DFT results

Crystal, Symmetry, System, Method, Remark, Calculated E_gap [eV], lab value
ScAlN2, "R-3m, #166", -, PBE, -, 0.76, -
rocksalt indium mononitride, -, "+2.4% biaxial strain in the (001) plane, other dimensions held", LDA+SOC, -, 0.00, unstrained InN (P63mc): band gap 0.7 eV (approximate)
ScInO3, R32, -1.5% biaxial strain in the (0001) plane, PBE, -, 2.99, -
GaBP2, P-4m2, at 1.5 GPa, r2SCAN+rVV10, -, 0.63, -
cubic LaAlO3, Pm-3m, -0.8% uniaxial strain along [111], GW (G₀W₀@PBE), -, 4.74, "unstrained LaAlO3 (perovskite, R-3c): band gap 5.6 eV"
Ba2HgZnO4, "P4/mmm, #123", -, HSEsol, -, 0.78, -
MnFe2Al, I4/mmm, -, PBE, doubtful: the gap is so narrow that the bands may be crossed or inverted, 0.04, -
Mo4SSe5Te2, "P3m1, #156", -, PBE0@PBE, -, 1.38, -
ScMnNi4In2, "R-3m, #166", -1.5% biaxial strain in the (0001) plane, PBE, -, 0.00, -
MgO (magnesium monoxide), -, "-2.4% biaxial strain in the (001) plane, other dimensions held", PBE, -, 4.93, unstrained MgO (Fm-3m): band gap 7.6 eV
Sb2S3 (diantimony trisulfide), "C2/m, #12", -4.5% uniaxial strain along [100], PBE+D3(BJ), -, 0.79, unstrained Sb2S3 (Pnma): band gap 1.78 eV (direct)
Sc4N3F3, C2, +1% uniaxial strain along [100], PBE, -, 1.83, -
Mg2PCl, "P3m1, #156", -, GW (G₀W₀@PBE), -, 2.86, -
AgHF2 (silver hydrogen difluoride), "R-3m, #166", on the lattice of NaHF2, PBE, -, 1.42, -
NbW2Mo2, "Fmm2, #42", +0.75% biaxial strain in the (001) plane, PBE, -, 0.00, -
PbBi2Se4, -, "isolated sheet, +1% uniaxial strain in its plane, at right angles to a shortest lattice vector", PBEsol, -, 0.77, -
WSeTe, "P3m1, #156", -3.6% biaxial strain in the (0001) plane, rev-vdW-DF2, doubtful, 0.23, -
Ca2F3Cl, R3m, at 6 GPa, PBE, -, 6.41, -
cubic strontium titanium trioxide, "Pm-3m, #221", -1% biaxial strain in the (001) plane, HSE06, -, 3.25, unstrained SrTiO3 (Pm-3m): band gap 3.2 eV (298 K)
CsAg2SbTe4, "I-42m, #121", -, PBEsol, -, 0.00, -
AgW2O6, "Fm-3m, #225", -, PBEsol, -, 0.00, -
NiFePBr, -, "isolated sheet, +1.6% uniaxial strain in its plane, at right angles to a shortest lattice vector", PBEsol, -, 0.00, -
CoNi3Ge2Si2, "Pm, #6", +4.5% shear strain between [001] and [010], r2SCAN+SOC, -, 0.00, -
HfNiSi2, Pmn21, -, WC, -, 0.00, -
InGaSe2, "I222, #23", +1% biaxial strain in the (001) plane, PBE, doubtful: the gap is so narrow that the bands may be crossed or inverted, 0.14, -
ScTaO4 (scandium orthotantalate), "Cmmm, #65", -3% biaxial strain in the (100) plane, PBEsol, -, 2.45, -
rocksalt caesium chloride, "Fm-3m, #225", "+2% biaxial strain in the (001) plane, other dimensions held", GW (G₀W₀@PBE), -, 7.50, "unstrained CsCl (CsCl type, Pm-3m): band gap 8.3 eV (mostly low-temperature values)"
MgSnO3 (magnesium metastannate), "P4mm, #99", -, mBJ, -, 3.07, "MgSnO3 (phase not stated): optical gap 3.38 eV (film, direct allowed, spray-deposited from 1:1 Mg:Sn solution, annealed at 500 C, Tauc plot)"
RbCdSb, "P4/nmm, #129", +2.4% biaxial strain in the (001) plane, rSCAN, -, 0.00, -
KAl4O6I, "P6/mmm, #191", -, HSEsol, -, 2.67, -
CuZnAs, "F-43m, #216", +2% biaxial strain in the (001) plane, PBE, -, 0.00, -
W3TiS6Se2, "P3m1, #156", -, LDA, -, 0.00, -